First-principles data

| Crystal | Symmetry | Functional | Elastic stiffness constant C46 [GPa] |
|---|---|---|---|
| Ba2Si3O8 (dibarium trisilicate) | P21/c | DFT-r2SCAN | -1.0 |